1. BaFKTe in P4/nmm, No. 129: DFT-r2SCAN energy of formation -2.47 eV/atom
2. BaMnNiP₂ in I4̄m2, No. 119, +3% shear strain between [001] and [100]: rMS-RPBEl density of states within about 0.2 eV of the Fermi level 0.398 states/eV per atom
3. BiNaO₆PbTi in F4̄3m, No. 216: DFT-HSE06 volume 12.8 Å³/atom
4. B27 SiTi, +2.4% shear strain between [001] and [100]: DFT-HSE06 computed band gap 0.00 eV; vs measured: unstrained SiTi (Pnma): band gap = 0 eV (metallic, no gap)
5. Cu₂Se₂SiTe₂Zn in C2, No. 5: PET-OMAD-S+D3(BJ) (machine-learned potential) volume 22.5 Å³/atom
6. AgAuIn₂ in P3m1, No. 156, on the lattice of AuCuIn2: DFT-PBEsol (remark: doubtful) mean Fermi velocity 7.899 10⁵ m/s
7. FeMg₅S₆ in C2/m, No. 12: DFT (LDA) density of states within about 0.4 eV of the Fermi level 0.344 states/eV per atom, spin polarisation near the Fermi level -99.72 %, largest spin moment on one atom 3.250 μB
8. Pt₅Ru₃ in Cmmm, No. 65: DFT-r2SCAN density of states within about 0.2 eV of the Fermi level 1.296 states/eV per atom
9. FeNi₈Pt₂ in C2/m, No. 12: SevenNet-0 (machine-learned potential) energy of formation 0.01 eV/atom
10. Sn7Se5Te2 in R-3m, +1.12% shear strain between [0001] and [1-100]: DFT-r2SCAN computed band gap 0.00 eV
11. monoclinic benzene (C₆H₆) in P2₁/c, No. 14, +1.5% biaxial strain in the (001) plane: r²SCAN+D3(BJ)-ATM mean electron mass 1.43 m_e
12. As₅Ba₄Sn₂ in P2/m, No. 10: DFT-r2SCAN volume 31.9 Å³/atom